{"compound": "Ru(0001), with a quarter layer of O in hcp hollows (2×2)", "system": "surface Ru atom (bonded to 9 Ru, and to 2 C of the adsorbate; 1.0 Å below the adsorbate-free surface's top heavy atom) beside intact adsorbed hexafluorobutadiene, coverage 0.99 per nm²", "method": "r2SCAN on r2SCAN+rVV10 geometries", "remark": "at best metastable, as a reacted form is lower; a bond of the surface opens", "ground-state partial charge on Ru from Bader analysis [e]": 0.08, "final-state partial charge on Ru from Bader analysis, including the charge of the core hole [e]": -0.23}